Simulation summary

[r2SCAN+SOC] orthorhombic SnAl3Nb12 (Pmmm, No. 47), neutral vacancy on the aluminum sublattice (VAl) (site 1 of 2), simulation box of 32 atoms: density of states within about 0.4 eV of the Fermi level = 1.121 states/eV per atom